Sr2Sn3O8 (space group C2/m), temperature: 300 K by r²SCAN -> a-axis phonon thermal conductivity κph 7.5 W/m·K, phonon thermal conductivity along b 9.9 W/m·K, κ_lat (c axis) 11 W/m·K
SrRu2O6 (space group P63/mcm), temperature: 600 K by r²SCAN -> a-axis phonon thermal conductivity κph 4.4 W/m·K, phonon thermal conductivity along b 4.4 W/m·K, κ_lat (c axis) 2.3 W/m·K
CrWO4 (space group Cmmm), temperature: 300 K by r2SCAN+U -> lattice thermal conductivity (kL) 40 W/m·K, kL (no isotope scattering) 40 W/m·K, lattice thermal conductivity at a grain size of 100 nm 21 W/m·K, phonon thermal diffusivity Dph 14 mm²/s, heat capacity at constant volume (Cv) 2.80 MJ/(m³ K), Cv-weighted anharmonic phonon linewidth as % of frequency 0.89
Sc2CrTeO8 (space group Cmmm), temperature: 600 K by r²SCAN -> lattice thermal conductivity (kL) 8.4 W/m·K, kL (no isotope scattering) 8.4 W/m·K, lattice thermal conductivity at a grain size of 100 nm 6.3 W/m·K, phonon thermal diffusivity Dph 2.5 mm²/s, heat capacity at constant volume (Cv) 3.37 MJ/(m³ K), Cv-weighted anharmonic phonon linewidth as % of frequency 3.0
LiTiO(PO4) (space group Pnma), temperature: 300 K by r²SCAN -> a-axis phonon thermal conductivity κph 2.9 W/m·K, phonon thermal conductivity along b 4.0 W/m·K, κ_lat (c axis) 2.9 W/m·K
La2BiInO7 (space group Imma), temperature: 600 K by r²SCAN -> a-axis phonon thermal conductivity κph 2.4 W/m·K, phonon thermal conductivity along b 2.9 W/m·K, κ_lat (c axis) 2.5 W/m·K
GaGeSe (space group R-3m), at 300 K by r2SCAN+rVV10 -> a-axis phonon thermal conductivity κph 20 W/m·K, phonon thermal conductivity along b 20 W/m·K, κ_lat (c axis) 2.2 W/m·K
schafarzikite-type ZnSb2O4, temperature: 300 K by r²SCAN -> a-axis phonon thermal conductivity κph 1.6 W/m·K, phonon thermal conductivity along b 1.6 W/m·K, κ_lat (c axis) 2.7 W/m·K